Computed values

1. (101̄1)-oriented 2H-Ag surface, 4.4-Å-thick slab: BLYP vacuum work function 4.2 eV [observed: Ag (phase not stated): work function = 4.64 eV (one particular crystal face)]
2. BaAg4As2 (P42/mnm), (001) surface, 10.7 Å film: vdW-DF2 vacuum work function 3.8 eV
3. (010)-oriented Ca₂N₂S surface (C2/c), 7.7-Å-thick slab: LDA vacuum work function 3.3 eV
4. NbNiSi (P4/nmm), (100) surface, 7.1 Å film: r2SCAN vacuum work function 4.3 eV